Simulation summary

AgAuCu$_2$Sn$_4$ [P3m1], at the lattice parameters of CoAuCu$_2$Sn$_4$ / WC / D(E) averaged from about 0.2 eV below to about 0.2 eV above E$_F$ 0.344 states/eV per atom
CrHfN [Cmmm] / r2SCAN meta-GGA / D(E) averaged from about 0.2 eV below to about 0.2 eV above E$_F$ 0.624 states/eV per atom / spin polarization around the Fermi energy 16.32 % / highest spin magnetic moment among all atomic sites 1.942 μB
HfSe$_6$Zr$_2$ [P$\bar{3}$m1] / DFT (PBE) (remark: doubtful) / D(E) averaged from about 0.2 eV below to about 0.2 eV above E$_F$ 0.252 states/eV per atom
NbW$_2$ [P$\bar{3}$m1] / DFT (PBEsol) / D(E) averaged from about 0.2 eV below to about 0.2 eV above E$_F$ 0.810 states/eV per atom / average Fermi velocity 5.699 10⁵ m/s
ordered Sn$_{0.5}$Ge$_{0.5}$Se$_2$ [P$\bar{3}$m1] / LDA (VWN) / D(E) averaged from about 0.2 eV below to about 0.2 eV above E$_F$ 0.303 states/eV per atom
rock-salt NTi, +1% uniaxial deformation along [001] / PW91 / D(E) averaged from about 0.2 eV below to about 0.2 eV above E$_F$ 0.433 states/eV per atom / average Fermi velocity 6.878 10⁵ m/s / E$_{strain}$ 1.464 meV/atom / applied uniaxial stress (σ > 0 for tension) 4.958 GPa
1T-MoS2 [P-3m1] / optB88-vdW / D(E) averaged from about 0.2 eV below to about 0.2 eV above E$_F$ 0.422 states/eV per atom
CuRuTaTi [F$\bar{4}$3m], under biaxial strain of -2.4% in the (001) plane / optB88-vdW / D(E) averaged from about 0.2 eV below to about 0.2 eV above E$_F$ 0.842 states/eV per atom / average Fermi velocity 2.419 10⁵ m/s
CrO$_3$V [R3c], under +3% shear between [1$\bar{1}$00] and [11$\bar{2}$0] / r2SCAN meta-GGA / D(E) averaged from about 0.2 eV below to about 0.2 eV above E$_F$ 0.276 states/eV per atom / spin polarization around the Fermi energy -100 % / highest spin magnetic moment among all atomic sites 2.279 μB
CNNbTa [P4/mmm], +2.4% biaxial (100) strain at constant perpendicular cell length / BLYP / D(E) averaged from about 0.2 eV below to about 0.2 eV above E$_F$ 0.465 states/eV per atom / average Fermi velocity 7.352 10⁵ m/s / E$_{strain}$ 25.47 meV/atom / mean biaxial stress (tension positive) 14.19 GPa
Fe3Co [R-3m], -0.5% uniaxial strain along [11-20] / DFT (PBE) (remark: doubtful) / D(E) averaged from about 0.2 eV below to about 0.2 eV above E$_F$ 1.538 states/eV per atom / spin polarization around the Fermi energy 13.94 % / E$_{strain}$ 0.267 meV/atom
Ni2CuSn [Ama2], -2.4% biaxial strain in the (001) plane / DFT (PBEsol) / D(E) averaged from about 0.2 eV below to about 0.2 eV above E$_F$ 0.568 states/eV per atom / E$_{strain}$ 12.41 meV/atom / mean biaxial stress (tension positive) -6.375 GPa